{"formula": "rutile germanium oxide", "sg": "P42/mnm", "case": "point defect Os_Ge, 0 charge state, total spin 1, close to D2h", "xc": "r²SCAN on HSE06 geometries", "net spin on all the Ge atoms [electrons]": 0.01, "net spin on all the O atoms [electrons]": 0.60, "net spin on all the Os atoms [electrons]": 1.39}